{"formula": "Na2TlAsBr6", "sg": "R3", "xc": "r2SCAN+rVV10", "mean Bader basin volume (Na) [Å³]": 9.6, "mean Bader basin volume (Tl) [Å³]": 32.1, "mean Bader basin volume (As) [Å³]": 16.1, "mean Bader basin volume (Br) [Å³]": 39.6}
{"formula": "Ca3PdSn5", "sg": "P-62m", "xc": "r2SCAN", "width of hyperbolic range [eV]": 0.00, "mean interband ε2 from 800 to 2500 nm": 28}
{"formula": "NaVF4", "sg": "P21/c", "xc": "r2SCAN+U", "electron effective mass [electron masses]": 15.00}
{"formula": "Y6AgZn3", "sg": "P21/m", "xc": "r2SCAN", "mean Bader basin volume (Y) [Å³]": 19.6, "mean Bader basin volume (Ag) [Å³]": 37.5, "mean Bader basin volume (Zn) [Å³]": 32.1}
{"formula": "CaSnS3", "sg": "Pnma", "xc": "r2SCAN", "volume [Å³ per atom]": 21.7}
{"formula": "Ca3Ag7Zn4", "sg": "C2/m", "xc": "r2SCAN", "formation energy [eV per atom]": -0.23}
{"formula": "FeVTe3", "sg": "P2_1/m", "xc": "r2SCAN+rVV10", "log moment slope with log volume": 0.53, "hydrostatic bulk modulus [GPa]": 24.8}
{"formula": "Ca(OH)F", "sg": "Pmn2_1", "xc": "r2SCAN shifted to the HSE06 gap", "refractive index at long wavelengths": 1.51, "electronic permittivity": 2.28, "refractive index at 589 nm": 1.52, "birefringence at long wavelengths": 0.005, "birefringence at 589 nm": 0.007, "Abbe number": 75}